Simulation summary

According to rMS-RPBEl, Hf2ZrS2Te3Se in Cm (remark: doubtful: it includes the strain energy of another functional's geometry) has an energy of mixing from Hf2ZrS2Se4 and Hf2ZrS2Te4 in the C2/m structure of 3.983 meV/atom.